Q: What does r2SCAN give for BaSr2Ag12 in Fmmm?
A: The volume per atom is 23.9 Å³/atom.

Q: What does r2SCAN+rVV10 give for a neutral Cu interstitial defect (Cuᵢ) in Hf₂Se₃Te in Cm (relative to the pure elements, supercell of 36 atoms) (remark: doubtful: it includes the strain energy of another functional's geometry)?
A: The E_f is 0.68 eV.

Q: What does optPBE-vdW give for P substituting for Se (P_Se) (site 4 of 4) in Pt₄SSe₄Te₃ in P1 (on 1 of 8 sublattice sites) (remark: doubtful: it includes the strain energy of another functional's geometry)?
A: The substitution energy is 0.27 eV.

Task: estimate the LDA result for the cobalt rhodium nickel silicide CoRhNi₄Si₆ in I4/mmm (remark: doubtful: it includes the strain energy of another functional's geometry).
Answer: ΔEf -0.45 eV per atom

Task: estimate the HSE12 result for CsGeTaS₅(010) surface in P-1 (13.2-Å-thick slab).
Answer: ionization potential 5.92 eV

Task: estimate the HSE06 result for the (110) surface of MoPt in Pmma (7.0 Å film).
Answer: calculated band gap 0.00 eV

Q: What does HSE06 give for a neutral O vacancy (Vac_O) (site 3 of 3) in SrVP₂O₈ in C2/m (relative to the pure elements, supercell of 48 atoms) (remark: doubtful: it includes the strain energy of another functional's geometry)?
A: The E_f is 4.56 eV.

Q: What does r2SCAN give for the barium calcium phosphide BaCaP₂ in P-6m2?
A: The calculated band gap is 0.55 eV.

Q: What does HISS give for the (11-20) surface of barium manganese platinum oxide BaMnPtO₆ in P312 (7.7-Å-thick slab) (remark: doubtful: the run may have ended in a false, metastable or unconverged electronic or spin state)?
A: The ionization potential is 6.35 eV.

Task: estimate the optB88-vdW result for a neutral Ge-on-Si antisite (Ge_Si) (site 1 of 5) in Ru₈GeSi₇ in P4/mmm (32-atom simulation cell).
Answer: mean density of states in a window of roughly ±0.4 eV centred on EF 0.177 states/eV per atom

Q: What does MACE-MPA-0 (machine-learned potential) give for Ru2Ni3Al2Si3 in Amm2?
A: The ΔEf is -0.57 eV per atom.

Task: estimate the r2SCAN+SOC result for TiGaAl intermetallic in I4₁/amd.
Answer: ΔEf -0.49 eV per atom

Q: What does r2SCAN give for the (100) surface of Ag2CuSnSe4 in I-42m (11.4 Å film)?
A: The mean density of states in a window of roughly ±0.2 eV centred on EF is 0.429 states/eV per atom.

Task: estimate the BEEF-vdW result for the uranium copper arsenide UCuAs₂ in P4/nmm.
Answer: mean density of states in a window of roughly ±0.4 eV centred on EF 1.258 states/eV per atom, spin polarization near the Fermi level 79.58 % and maximum atom-resolved spin moment 2.215 Bohr magnetons

Task: estimate the PET-OMat-S (machine-learned potential) result for a neutral Ru vacancy (V_Ru) (site 2 of 3) in Ru₅CoAl₆ intermetallic in P4/mmm (relative to the pure elements, supercell of 24 atoms).
Answer: E_f 1.25 eV

Q: What does HSE06 give for a neutral As vacancy (next to 6 Hf) in SrHf3As4 in P63/mmc (48-atom cell)?
A: The mean density of states in a window of roughly ±0.4 eV centred on EF is 0.276 states/eV per atom.

Q: What does HSE12s give for LaCoRhPt₃ intermetallic in Imma (remark: not the ground state)?
A: The mean density of states in a window of roughly ±0.4 eV centred on EF is 0.405 states/eV per atom, the spin polarization near the Fermi level is -10.01 %, the maximum atom-resolved spin moment is 2.674 Bohr magnetons and the formation energy referenced to the Cmmm phases of LaRh₂Pt₃ and LaCo₂Pt₃ is -39.88 meV/atom.

Q: What does r2SCAN give for the (010) surface of scandium vanadium oxide ScVO₄ in P2/c (15.6-Å-thick slab)?
A: The γ_surf is 0.31 J m-2.

Q: What does r2SCAN+SOC give for Cd substituting for In in MgHf4InC2 in P-6m2 (1 in 4)?
A: The mean density of states in a window of roughly ±0.4 eV centred on EF is 0.460 states/eV per atom.

Task: estimate the r2SCAN result for Ti₃SiGe₅ in C2.
Answer: mean bond length at the Si site for 10-fold coordination 2.742 angstrom and mean bond length at the Ge site for 10-fold coordination 2.755 angstrom

Q: What does r2SCAN+D3(BJ) give for a freestanding sheet of Te₂SeO₇ in Pmn2₁ (2-layer stack)?
A: The ionization potential is 8.41 eV.

Task: estimate the r2SCAN+SOC result for a neutral Ru vacancy (V_Ru) (next to 4 Nb and 4 Ti) in Ti₃TaNb₂Ru₆ intermetallic in P-3m1 (relative to the pure elements, supercell of 36 atoms).
Answer: E_f 1.18 eV

Q: What does v2-sregTM give for the (001) surface of Ta₉Nb₂ intermetallic in C2/m (10.9-Å-thick slab)?
A: The work function Φ is 3.84 eV.

Task: estimate the PET-OMat-S+D3(BJ) (machine-learned potential) result for Ba substituting for La (Ba_La) in rhombohedral LaGaO₃ in R-3c (on 1 of 8 sublattice sites).
Answer: substitution energy 3.15 eV